Task: estimate the LDA result for a Zr-for-Nb substitution in Nb3Ir (space group No. 223) (1 out of 24).
Answer: density of states N(E) averaged over approximately EF ± 0.4 eV 0.759 states/eV per atom

Q: What does PBEsol give for an Au-for-Pd substitution in PdZnAl6 (space group No. 47) (with 16.7% gold)?
A: The density of states N(E) averaged over approximately EF ± 0.4 eV is 0.351 states/eV per atom.